DFT results

| compound | space group | method | rms displacement at 298 K (Sc, a) [Å] | rms displacement at 298 K (Sc, b) [Å] | rms displacement at 298 K (Sc, c) [Å] | rms displacement at 298 K (Sb, a) [Å] | rms displacement at 298 K (Sb, b) [Å] | rms displacement at 298 K (Sb, c) [Å] |
|---|---|---|---|---|---|---|---|---|
| GdYScSbO7 | Imma | r²SCAN | 0.063 | 0.061 | 0.061 | 0.050 | 0.049 | 0.051 |